Crystal, Space group, Theory, R(450 nm) [%], R(550 nm) [%], R(633 nm) [%], R(650 nm) [%]
In2AgMg3, #123, r2SCAN meta-GGA, 81, 82, 84, 83